Simulation summary

1. SrRh₆GeAs₃ (P-6m2), neutral missing Rh atom (v_{Rh}) (12-fold site), 33-atom cell: DFT (PBEsol) density of states within about 0.4 eV of the Fermi level 0.465 states/eV per atom
2. Co₃Cu₄Al₇ (P4/mmm), Zn replacing Al (Zn_{Al}) (site 1 of 4), 14.3% Zn: hybrid DFT (HSE06) (remark: doubtful: the cell isn't fully relaxed) density of states within about 0.4 eV of the Fermi level 0.198 states/eV per atom, spin polarisation near the Fermi level -10.32 %, net spin moment of the cell 3.192 μB, largest spin moment on one atom 1.749 μB